Simulation summary

| compound | functional | remark | log10 of the rate per molecule in s⁻¹ under 100 Pa of the co-reactant (200 °C) | log10 of the rate per molecule in s⁻¹ under 100 Pa of the co-reactant (300 °C) | log10 of the rate per molecule in s⁻¹ under 100 Pa of the co-reactant (400 °C) |
|---|---|---|---|---|---|
| gas-phase reaction CoCl2 + H2 → CoHCl + HCl | transition-state theory on PBE0-D3(BJ) | not checked against measurements; the saddle lies below the separated products; oxidative addition wasn't searched | -8.1 | -5.7 | -4.1 |
| gas-phase reaction ZrCp2Cl2 + HF → ZrCp2FCl + HCl | transition-state theory on CCSD(T)//PBE0-D3(BJ) | not checked against measurements; the barrier from the reactants' complex may be much higher | -0.1 | 0.3 | 0.5 |